DFT results

Cu3FeGaRh3O9 [P3m1] / r2SCAN+U+rVV10 / largest atomic moment 4.02 μB / lead of parallel spins over the best other order -8 meV per magnetic atom
FePd3Ge4 [Pm] / DFT-PBEsol (remark: the magnetic order is undecided) / largest atomic moment 1.04 μB / magnetisation 0.00 T / size of the spin polarisation at Fermi level 0.00 % / lead of parallel spins over the best other order -3 meV per magnetic atom
CaRuO5 [P21/c] / DFT (r2SCAN) (remark: the magnetic order is undecided) / largest atomic moment 0.71 μB / magnetisation 0.12 T / lead of parallel spins over the best other order 1 meV per magnetic atom
Au2UTe6 [Cmcm] / r2SCAN+rVV10 / largest atomic moment 2.12 μB / magnetisation 0.00 T / size of the spin polarisation at Fermi level 0.00 % / lead of parallel spins over the best other order -14 meV per magnetic atom
SrY2NiO5 [Pna21] / r2SCAN+U / largest atomic moment 1.61 μB / magnetisation 0.00 T / lead of parallel spins over the best other order -2 meV per magnetic atom
AgMnSbO4F2 [P21/c] / r2SCAN+U+rVV10 / largest atomic moment 2.61 μB / magnetisation 0.00 T / lead of parallel spins over the best other order -9 meV per magnetic atom
SrCuAsF7 [P21/m] / DFT (r2SCAN) / largest atomic moment 0.73 μB / magnetisation 0.00 T / lead of parallel spins over the best other order -37 meV per magnetic atom
VPdAu3 [Cm] / DFT (r2SCAN) / largest atomic moment 2.18 μB / magnetisation 0.00 T / size of the spin polarisation at Fermi level 0.00 % / lead of parallel spins over the best other order -113 meV per magnetic atom
ScV2Ge [Pmmm] / DFT (r2SCAN) / largest atomic moment 1.58 μB / magnetisation 0.02 T / size of the spin polarisation at Fermi level 2 %
CuCo2FeO5 [P21] / r2SCAN+U (remark: the magnetic order is undecided) / largest atomic moment 3.95 μB / magnetisation 0.29 T / lead of parallel spins over the best other order -83 meV per magnetic atom
Fe3AsO6 [R3] / r2SCAN+U / largest atomic moment 3.94 μB / magnetisation 0.00 T / lead of parallel spins over the best other order -126.3 meV per magnetic atom
Mn3FeGe3 [Pmma] / DFT (r2SCAN) / largest atomic moment 3.58 μB / magnetisation 1.32 T / size of the spin polarisation at Fermi level 28 % / lead of parallel spins over the best other order 18 meV per magnetic atom
Cu5FeSc2Ga3AlO13 [P3m1] / r2SCAN+U / largest atomic moment 3.61 μB / magnetisation 0.00 T / lead of parallel spins over the best other order -399 meV per magnetic atom
NiCr2ZrO6 [Pca21] / r2SCAN+U (remark: the magnetic order is undecided) / largest atomic moment 2.39 μB / magnetisation 0.46 T / lead of parallel spins over the best other order -45 meV per magnetic atom
K2Fe2Cl7 [Imma] / r2SCAN+U+rVV10 (remark: the magnetic order is undecided) / largest atomic moment 4.05 μB / magnetisation 0.04 T / lead of parallel spins over the best other order -52 meV per magnetic atom
MgCoPt2 [P4/mmm] / DFT-PBEsol / largest atomic moment 1.98 μB / magnetisation 0.00 T / size of the spin polarisation at Fermi level 0.00 % / lead of parallel spins over the best other order -12 meV per magnetic atom
NiScSe [Immm] / r2SCAN+rVV10 (remark: the magnetic order is undecided) / largest atomic moment 0.92 μB / magnetisation 0.05 T / size of the spin polarisation at Fermi level 48 %
FeSc2Te4 [Pm] / r2SCAN+rVV10 / largest atomic moment 3.19 μB / magnetisation 0.00 T / lead of parallel spins over the best other order -64.3 meV per magnetic atom
Hf2FeC2 [I4/mmm] / DFT (r2SCAN) (remark: the magnetic order is undecided) / largest atomic moment 2.28 μB / magnetisation 0.40 T / size of the spin polarisation at Fermi level 16 % / lead of parallel spins over the best other order 3 meV per magnetic atom
diiron nickel tetraoxide [C2/m] / r2SCAN+U / largest atomic moment 3.95 μB / magnetisation 0.00 T / lead of parallel spins over the best other order -194 meV per magnetic atom; vs experiment: NiFe2O4 (inverse spinel, Fd-3m): ordered moment 4.73 μB (for Fe, octahedral B site, neutron diffraction); NiFe2O4 (spinel, Fd-3m): saturation magnetisation 0.34 T (298 K)
CrMoN2 [R3m] / DFT (r2SCAN) / largest atomic moment 2.52 μB / magnetisation 0.00 T / size of the spin polarisation at Fermi level 0.00 % / lead of parallel spins over the best other order -188 meV per magnetic atom
CuZnFe4O8 [F-43m] / r2SCAN+U / largest atomic moment 3.98 μB / magnetisation 0.00 T / lead of parallel spins over the best other order -51 meV per magnetic atom; vs experiment: Cu0.5Zn0.5Fe2O4 (alloy, Fd-3m): saturation moment per atom 0.671 μB
Ni2GaAlS5 [C2/m] / r2SCAN+rVV10 / largest atomic moment 1.27 μB / magnetisation 0.00 T
Sr3Cu2Tc3O10 [P-1] / r2SCAN+U / largest atomic moment 1.54 μB / magnetisation 0.00 T / lead of parallel spins over the best other order -306 meV per magnetic atom
Mn3Ni24Ge4Sb [Pm-3m] / DFT (r2SCAN) / largest atomic moment 3.63 μB / magnetisation 0.64 T / size of the spin polarisation at Fermi level 28 % / lead of parallel spins over the best other order 163.4 meV per magnetic atom
Ag3RuCl6 [P-1] / r2SCAN+rVV10 (remark: the magnetic order is undecided) / largest atomic moment 0.72 μB / magnetisation 0.00 T / lead of parallel spins over the best other order 0.0 meV per magnetic atom
Hf4Ni5Sn4 [P-43m] / DFT (r2SCAN) (remark: the magnetic order is undecided) / largest atomic moment 0.13 μB / magnetisation 0.01 T / size of the spin polarisation at Fermi level 46 % / lead of parallel spins over the best other order 2 meV per magnetic atom
LiNi2O(PO4) [Cc] / r2SCAN+U / largest atomic moment 1.70 μB / magnetisation 0.00 T / lead of parallel spins over the best other order -8 meV per magnetic atom
DyNiPtO4 [Pnma] / r2SCAN+U (remark: 4f moments left out; the magnetic order is undecided) / largest atomic moment 1.68 μB / magnetisation 0.44 T / lead of parallel spins over the best other order 0.0 meV per magnetic atom
Sr3WTe5 [I4/mcm] / DFT (r2SCAN) / largest atomic moment 1.11 μB / magnetisation 0.00 T / size of the spin polarisation at Fermi level 0.00 % / lead of parallel spins over the best other order -6 meV per magnetic atom
Ba3Mn4Hg2As4 [I4/mmm] / DFT (r2SCAN) / largest atomic moment 3.94 μB / magnetisation 0.00 T / size of the spin polarisation at Fermi level 0.00 % / lead of parallel spins over the best other order -365 meV per magnetic atom
TiFe4Be8 [I4/mmm] / DFT (r2SCAN) / largest atomic moment 2.32 μB / magnetisation 0.73 T / size of the spin polarisation at Fermi level 1 % / lead of parallel spins over the best other order 39 meV per magnetic atom